Simulation summary

Rb4CuPBr3 in #187, at 2 GPa by RPBE => density of states within about 0.2 eV of the Fermi level 0.242 states/eV per atom, largest spin moment on one atom 0.000 μB
VNb3N4 in R-3m, at 8 GPa by PBE => density of states within about 0.2 eV of the Fermi level 0.599 states/eV per atom